[transition-state theory on r2SCAN+rVV10] a-SiO₂ slab with 4.1 surface OH per nm², reaction C4H12NOSi* + H* → C4H13NOSi at a full inhibitor layer of bis(dimethylamino)dimethylsilane (bound by SiMe2(NMe2)2 + H* → SiC4H12N* + C2H7N; 2.1 per nm²), surface cell area 1.45 nm² (remark: this method missed its lab check on layers' densities and losses; a lower path may exist; one patch of a glass that a learned potential made; the adsorbed product is no minimum; the loss may only thin the layer; the products lie above the transition state; the slab has a lower form): base-10 logarithm of the per-site net rate in s⁻¹ at 150 °C, assuming no competing reactions = -8.9, base-10 logarithm of the per-site net rate in s⁻¹ at 250 °C, assuming no competing reactions = -3.9, base-10 logarithm of the per-site net rate in s⁻¹ at 350 °C, assuming no competing reactions = -0.7, base-10 logarithm of the per-site net rate in s⁻¹ at 450 °C, assuming no competing reactions = 1.2
[r2SCAN-D4/SMD//B3LYP-D4] Si–N bond rupture in the Si(OSiH₃)₃-NHSiH₃ cluster model of silicon oxynitride on reaction with H2O in aqueous medium, associative route in pure H₂O, 3 explicit waters in addition to the reactants (remark: this method missed its lab check; in ωB97M-V/SMD it lies below a neighboring minimum, so is no barrier from that side): ΔG(TS3, H transfer) vs. separated reactants at 25 °C = 63.1 kJ mol⁻¹
[HSE06 on r2SCAN+rVV10 geometries] Y-substituted polar orthorhombic Hf₀.₅Zr₀.₅O₂ with Y on 6.25% of cation sites and 1.56% of the O sites vacant to compensate it, polar-phase (001) in-plane lattice, ε_∥ = -2%, this phase in its lowest-energy epitaxial orientation, single quasirandom Hf₁₅Zr₁₅Y₂O₆₃ supercell (remark: not checked against measurements): total energy relative to the ferroelectric orthorhombic (Pca2_1) film = -27.4 meV per formula unit
[DFT (r2SCAN)] monoclinic HfO₂, v(Hf)–Hᵢ, defect charge of -1: Bader charge of one Hf atom 3.0 Å from the defect center = 2.65 e, average Bader charge of 2 O atoms 3.3 Å from the defect center = -1.30 e, Bader charge of one Hf atom 3.3 Å from the defect center = 2.65 e, Bader charge of one Hf atom 3.4 Å from the defect center = 2.65 e, Bader charge of one O atom 3.4 Å from the defect center = -1.30 e, Bader charge of one Hf atom 3.6 Å from the defect center = 2.64 e
[harmonic transition-state theory on rev-vdW-DF2] *CHCO → *CHC + *O over Ru(101̄1) (remark: this method missed its lab check on barriers): log10 k_f(200 °C) in s⁻¹ = 4.8, log10 k_f(300 °C) in s⁻¹ = 6.2, log10 k_f(400 °C) in s⁻¹ = 7.2, log10(k_rev/s⁻¹) at 300 °C, per site at unit coverages = -2.3
[PBE0-D3(BJ)//ωB97X-D3(BJ)] gaseous RuF(CO), name: carbonylfluororuthenium (remark: not checked against measurements): vertical electron affinity = 2.01 eV, adiabatic electron affinity EA_ad = 2.23 eV, E(neutral) − E(anion) at the anion's equilibrium geometry = 2.46 eV
[DFT (r2SCAN)] reduced-density amorphous InGaZnO₄ (ρ = 4.75 g cm⁻³), O atom (bonded to 1 In and 2 Ga; 2.58 Å from the defect) at an O vacancy holding two H (charge 0; as two H on metals; the missing O was bonded to 2 In, 1 Ga and 1 Zn; nearest metals In at 2.0 Å, Ga at 2.3 Å, In at 2.5 Å, Zn at 2.5 Å and Zn at 3.4 Å) (remark: such values missed their lab check; a learned potential made the glass): ¹⁷O QCC (C_Q) = -5.77 MHz, electric field gradient asymmetry parameter = 0.65
[r2SCAN-D4//ωB97X-D3(BJ)] the gas-phase dissociation SiH2(OH)2 → SiH(OH)2 + H (remark: not checked against measurements): bond dissociation energy D_0 = 3.80 eV
[HSE06 ΔSCF on r2SCAN+rVV10 geometries] GaAs(110) (clean surface), surface As atom (bonded to 3 Ga, and to Hf of the adsorbate; 0.2 Å below the adsorbate-free surface's top heavy atom; one of 2 alike) beside intact adsorbed HfCl4, areal coverage of 0.74 per square nanometer (remark: its lab check passed, but had no case like this; its calibration, in a metal, may not carry over): As 3d5/2 core-level binding energy (CLBE, from the surface's pre-adsorption vacuum level, aligned to one measured peak) = 45.64 eV
[ωB97M-V//ωB97X-D3(BJ)] electron-attachment-induced fragmentation of vapor-phase POF₂ into PF₂⁻ and neutral O (remark: not checked against measurements): thermochemical threshold E_th(0 K) = 4.27 eV
[RPBE//rev-vdW-DF2] CH₃CH(ads) → CH₃C(ads) + H(ads) on Si-terminated NbSi₂(101̄2): intrinsic activation energy of the surface step, from the adsorbed reactant = 0.57 eV
[r2SCAN with half a core hole] amorphous-phase Ga₂O₃, O atom (neighbours Ga at 1.82 Å (which has 4 O), Ga at 1.83 Å (4 O), Ga at 1.85 Å (4 O)), no defects, quench #3, broadening = 1 eV, energy calibrated to expt. ZnO peak (remark: such values missed their lab check; a learned potential made the glass): oxygen K-edge XAS onset (0.25 Mb cross-section threshold) = 533.96 eV, E_centroid (O K-edge XAS, 528–548 eV) = 539.81 eV, photon energy at the only peak of the oxygen K-edge X-ray absorption spectrum = 539.1 eV
[r2SCAN+rVV10] vitreous GeS₂, reaction S-S + HF → S-F + H-S of one molecule with one S-S bond, at one 2.02 Å bond picked for a low product and as typical, with the attacked S bonded to 1 S and 1 Ge, and the leaving S to 1 S and 1 Ge at an angle of 105° to the bond (remark: this method missed its lab check on reaction energies; a learned potential made the glass): reaction energy ΔE referenced to the isolated molecule and the bare glass, negative if favorable = 0.85 eV
[r2SCAN+rVV10//rev-vdW-DF2] *HCOOH → *COOH + *H over Rh(211) (remark: not checked against measurements; the slab's lower magnetic state isn't used): reaction energy with each species adsorbed separately = -0.69 eV
[ωB97M(2)//PBE0-D3(BJ)] gas-phase reaction AsCl2 → AsCl + Cl: bond dissociation enthalpy at 298 K = 306.5 kJ mol⁻¹
[RPBE//rev-vdW-DF2] the reaction SiBr3I* → SiBr2I* + Br* on Si-terminated tetragonal WSi2(112) (remark: an adsorbate has partly split; the barrier may be far too high, as the path may not begin at the reactant's lowest pose; the saddle is mainly another motion than the bond's breaking; the reactant is unbound in this method, so this means little): intrinsic activation energy of the surface step, from the adsorbed reactant = 0.44 eV